First-principles data

| compound | space group | theory | calculated electronic band gap [eV] |
|---|---|---|---|
| KNbBr6 | F-43m | HSE06 | 2.16 |
| ScNbW4 | F-43m | r²SCAN | 0.00 |
| tetragonal LaAgTe2 (lanthanum silver telluride) | P-421m, no. 113 | r2SCAN+rVV10 | 1.27 |
| trigonal Ti2V4O9 (titanium vanadium oxide) | P-3c1, no. 165 | HSE06 | 1.63 |